DFT results

DFT (r2SCAN) gives an O atom (bonded to 2 Ga and 1 Zn; 3.47 Å from the defect) at interstitial H (charge +1; as a hydroxyl; nearest metals Zn at 2.4 Å, In at 2.7 Å, In at 2.8 Å, Zn at 2.9 Å and Ga at 3.2 Å) in amorphous In-Ga-Zn-O (In:Ga:Zn = 1:4:1) (remark: not checked against measurements; a learned potential made the glass; without the cell's charged background, about 0.2 eV higher per unit of positive charge; with the core hole its sign may differ) an initial-state contribution to the O 1s binding energy shift from the average over O atoms in the defect-free film of -0.23 eV and a change in the atom's initial-state O 1s binding energy on introducing the defect of 0.07 eV.
DFT (r2SCAN) predicts that an O atom (bonded to 1 In and 3 Zn; 2.74 Å from the defect) at two interstitial H from a split H2 (charge 0; as one H on metal and a hydroxyl; the metals nearest to either H are Zn at 1.7 Å, Zn at 1.8 Å, Zn at 2.2 Å, In at 2.6 Å and In at 2.8 Å) in amorphous In-Ga-Zn-O (In:Ga:Zn = 2:1:3) (remark: not checked against measurements; a learned potential made the glass; with the core hole its sign may differ) has an initial-state contribution to the O 1s binding energy shift from the average over O atoms in the defect-free film of -0.02 eV and a change in the atom's initial-state O 1s binding energy on introducing the defect of -0.06 eV.